| Formula | Symmetry | Case | Method | Result |
|---|---|---|---|---|
| orthorhombic Mo2NbW (100) | Immm | 9.5-Å-thick slab | r2SCAN | work function Φ 4.0 eV |
| orthorhombic Au3La3Mg2Sn | Amm2 | - | PBEsol | N(E) within ~0.2 eV of E_F 0.613 states/eV per atom; arithmetic mean of the Voigt and Reuss shear moduli 28.90 GPa; Young's modulus E in the Hill approximation 76.35 GPa; Poisson's ratio ν_H in the Hill approximation 0.321; isotropic aggregate V_P 3.514 km s⁻¹; transverse sound velocity v_t of the polycrystalline aggregate 1.804 km s⁻¹ |